Crystal  Case  Method  min. Ir-Ir bond distance [Å]  d_max(Ir–Ir) [Å]  min. Ir-C bond length (C in adsorbate) [Å]  Longest surface–adsorbate Ir–C bond [Å]
bare Ir(111)  surface Ir atom (bonded to 9 Ir, and to 2 C of the adsorbate; level with the adsorbate-free surface's top heavy atom; one of 2 alike) beside intact adsorbed benzotriazole, coverage 0.98 per nm²  r2SCAN+rVV10  2.62  2.79  2.27  2.29